Calculated properties

With BEEF-vdW, we obtain for Y3Cu3AlIn2 (Amm2) (Amm2 configuration, 33% heteroatomic pairs) a density of states N(E) averaged over approximately EF ± 0.4 eV of 0.553 states/eV per atom. Calculations on Li2Ge2Se3 (C2/m) with DFT-LDA yield an orientationally averaged effective hole mass (harmonic average) of 0.671 m₀. Calculations on C4H12F4O2Se2Sn2 (P-1) with PET-OMat-S+D3(BJ) (machine-learned potential) (remark: without LO-TO splitting) yield a top zone-centre optical mode of 3103 cm-1. With EAM (force field), we obtain for PdPt4Ni3 (I4/mmm) (ε_biax = +0.5% in the (110) plane) an elastic strain energy of 0.594 meV atom⁻¹ and a mean in-plane stress σ∥ (positive = tensile) of 1.438 GPa.